DFT results

Q: What does r²SCAN give for the H_i–In_Cd complex in zincblende CdTe (F-43m) (charge 0, C3v symmetry, local vibrational mode: the 3rd highest of 3, mostly of atoms other than the defect's H, 2-fold degenerate) (remark: may lie within the host's longitudinal optical band)?
A: The squared amplitude of the normalised mass-weighted eigenvector on one In atom at a distance of 1.78 Å from the defect H is 0.45, the fraction of the mode's kinetic energy on a nearby Te atom (largest contribution among 3 such atoms) is 0.13, the fraction of the mode's kinetic energy on a nearby Te atom (2nd largest contribution among 3 such atoms) is 0.12 and the squared amplitude of the normalized mass-weighted eigenvector on a nearby Te atom (3rd largest value among 3 such atoms) is 0.12.

Task: estimate the DD-r2SCAN + one-dimensional multiphonon theory with HSE06 coupling result for the V_Ga–W_In complex in indium gallium zinc oxide InGaZnO4 (P2/m) (cations ordered, In site, first shell of 6 O with mean distance 2.19 Å, m_tot = 1 μB at q = +1 and 0 μB at q = 0, metastable (not lowest-energy) state at q = +1) (remark: the same atoms are lower as another defect; from an extrapolated curve; such values missed their lab check badly, and real capture can be far faster).
Answer: hole-capture cross section of the 0 charge state at 300 K, direct multiphonon process 3.3e-15 cm²

Q: What does HISS give for oxygen vacancy (V_O) close to the interface between amorphous La2O3 and amorphous SiO2 (distance from interface 1 into the amorphous La2O3: 2.4 Å) (remark: one site in one model; shallow levels aren't counted; a charge that is stable in HSE06 wasn't tried in r2SCAN; a lower structure may be missing; a broken-symmetry spin state)?
A: The stable charge state at the a-La2O3 VBM is 2 e and the equilibrium charge state at E_F = E_C in a-La2O3 is -2 e.

Q: What does HSE06 ΔSCF on r2SCAN+rVV10 geometries give for a Si atom (in SiH3; bonded to 3 H, and to Ge of the surface) of reacted trisilylamine (split into SiH3 (on Ge) and H6NSi2 (on Si)) on clean Si0.5Ge0.5(100)-p(2×2) with buckled dimers (at a coverage of 0.82/nm²) (remark: its lab check passed, but had no case like this; one random arrangement of the alloy; other products may be lower)?
A: The BE(Si 2p3/2) relative to E_vac of the surface prior to adsorption (single-line experimental calibration) is 105.10 eV and the E_B(Si 2p3/2) − E_B(substrate Si 2p3/2) is 0.88 eV.